Computed values

compound & space group & theory & largest screened d-shell local moment in the paramagnetic phase [μB] & largest unscreened (instantaneous) d-shell local moment [μB] \\
\hline
Zr2CrN & R-3m & PBEsol+DMFT & 4.470 & 4.543 \\